Simulation summary

Hf6CuSb2 (space group #189); DFT (r2SCAN); reflectivity at 450 nm 49 %; reflectivity at 550 nm 49 %; reflectivity at 633 nm 50 %; reflectivity at 650 nm 51 %